Simulation summary

Within HSE06, Na_{Al} in sapphire (Al2O3) (charge +1, spin 3/2, about C3 symmetry, nucleus: Na with 6 O at 2.12 to 2.23 Å, part of the defect, 2.12 Å from the atom with the most spin) (remark: the ground state is unsure; the isotropic part lacks core polarization) is found to have a ²³Na Fermi contact term of 11.5 MHz and an anisotropic ²³Na hyperfine constant b (A∥ = a + 2b) of -0.99 MHz. Within ωB97M-V//ωB97X-D3(BJ), the exchange reaction ScBr3(g) + SiCl4(g) → ScBr2Cl(g) + SiBrCl3(g) is found to have an Eckart transmission coefficient for the highest-energy transition state at 100 °C of 1, an Eckart transmission coefficient for the highest-energy transition state at 200 °C of 1, an Eckart transmission coefficient for the highest-energy transition state at 300 °C of 1 and an Eckart transmission coefficient for the highest-energy transition state at 400 °C of 1.